DFT results

Q: What does GGA-PBEsol give for a TaN(001)/amorphous HfO2/TaN(001) MIM structure (interface 1) (remark: one small model of the interface; the same calculation in HSE06 failed its lab check)?
A: The electron Schottky barrier height at the metal/oxide interface is 0.73 eV.

Q: What does r²SCAN give for a TiN(001)/a-HfO2/TiN(001) stack with 5.2 × 10¹⁴ cm⁻² of additional O (interface 1) (remark: one small model of the interface; the same calculation in HSE06 failed its lab check)?
A: The electron Schottky barrier height at the metal/oxide interface is 2.38 eV.